We ran HSE on the vacancy–O complex (V_B–O_N) in h-boron nitride [P6₃/mmc] (measured host lattice constants, roughly C2v-symmetric defect with q = -1 and spin quantum number 1/2) and found that its total net spin on boron atoms is 0.01 electrons, its total net spin on nitrogen atoms is 0.99 electrons and its total net spin on oxygen atoms is 0.00 electrons.

We ran r²SCAN on HSE06 geometries on B on Si's site next to F on C's site in 4H-SiC [P63mc] (4H polytype, charge +1, spin 1/2, on the hexagonal site of Si and the quasi-cubic site of C, about C1 symmetry) (remark: this charge is never the stable one) and found that its total net spin on boron atoms is 0.05 electrons, its total net spin on carbon atoms is 0.17 electrons, its total net spin on fluorine atoms is 0.10 electrons and its total net spin on silicon atoms is 0.67 electrons.